{"formula": "w-Al₀.₇₅Sc₀.₂₅N:(Mg,O) with Mg substituting 4.17% of cations and O substituting 4.17% of anions", "case": "stress-free, one quasi-random Al34Sc12Mg2N46O2 cell", "xc": "LDA", "ε⊥^S (static, E ⊥ c)": 9.37, "static dielectric tensor component ε33 at fixed strain": 12.80}
{"formula": "wurtzite AlN doped with 20.8% Sc on the cation sites", "case": "stress-free, one quasi-random Al38Sc10N48 cell", "xc": "HSE", "ε⊥^S (static, E ⊥ c)": 8.71, "static dielectric tensor component ε33 at fixed strain": 11.26}
{"formula": "wurtzite GaN doped with 8.33% Sb on the cation sites", "case": "stress-free, one quasi-random Ga44Sb4N48 cell", "xc": "HSE", "remark": "not checked against measurements", "ε⊥^S (static, E ⊥ c)": 11.52, "static dielectric tensor component ε33 at fixed strain": 12.69}
{"formula": "Be-doped wurtzite GaN with 18.8% cation substitution and compensating N vacancies on 6.25% of N sites", "case": "stress-free, one quasi-random Ga39Be9N45 cell", "xc": "r²SCAN", "remark": "not checked against measurements", "ε⊥^S (static, E ⊥ c)": 9.18, "static dielectric tensor component ε33 at fixed strain": 10.43}
{"formula": "wurtzite Al₀.₇₅Sc₀.₂₅N doped with 8.33% La on the cation sites", "case": "(0001) film at +2% biaxial strain, one quasi-random Al32Sc12La4N48 cell", "xc": "GGA-PBEsol", "remark": "not checked against measurements", "ε⊥^S (static, E ⊥ c)": 11.72, "static dielectric tensor component ε33 at fixed strain": 17.41}
{"formula": "wurtzite AlN doped with 33.3% Y on the cation sites", "case": "(0001) film at -2% biaxial strain, one quasi-random Al32Y16N48 cell", "xc": "r2SCAN+rVV10", "remark": "not checked against measurements", "ε⊥^S (static, E ⊥ c)": 10.35, "static dielectric tensor component ε33 at fixed strain": 12.60}
{"formula": "wurtzite AlN doped with 41.7% Sc on the cation sites", "case": "stress-free, one quasi-random Al28Sc20N48 cell", "xc": "HSE", "ε⊥^S (static, E ⊥ c)": 9.54, "static dielectric tensor component ε33 at fixed strain": 13.82}
{"formula": "wurtzite GaN doped with 25% Sc on the cation sites", "case": "(0001) film at +1% biaxial strain, one quasi-random Ga36Sc12N48 cell", "xc": "r²SCAN", "remark": "not checked against measurements", "ε⊥^S (static, E ⊥ c)": 10.71, "static dielectric tensor component ε33 at fixed strain": 13.10}